DFT results

[optB88-vdW] RhCo (space group Pmmn) (remark: doubtful: it includes the strain energy of another functional's geometry): E_form = 0.12 eV per atom
[DFT (LDA)] HfN2Ti (space group P4/mmm): E_form = -2.21 eV per atom